Within HSE06@PBE, the (11-20) surface of GaAlAsSb (R3m) (thickness t = 4.2 Å) is found to have a theoretical band gap of 2.1 eV. Within PBE+D3(BJ), a 2D slab of AgI-IV (1-layer-thick film) is found to have a theoretical band gap of 2.0 eV. In the lab, bulk AgI (phase not stated) shows a band gap of 2.8 eV (direct).